DFT (PBEsol) predicts that a (100) slab of tungsten molybdenum silicide (WMoSi₄) in C2/m, No. 12 (11.8 Å slab) (remark: doubtful: it includes the strain energy of another functional's geometry) has a surface energy of 2.71 J/m². DFT (PBEsol) gives a (112̄0) slab of GeSi₃ in P3m1, No. 156 (film thickness: 3.9 Å, termination: H) a distance between the film's outermost nuclei other than H of 1.941 Å and a shortest distance between two atoms other than H of 2.340 Å. optB88-vdW predicts that the (100) surface of HfZrO4 in I-4m2 (4.0 Å film) (remark: doubtful: it includes the strain energy of another functional's geometry) has a surface energy of 1.09 J/m². PBEsol0 predicts that Pb4Sn2S4TeSe in Amm2 (remark: doubtful: it includes the strain energy of another functional's geometry) has an energy of mixing from Pb2SnS2Te and Pb2SnS2Se in the I4mm structure of 1.938 meV/atom.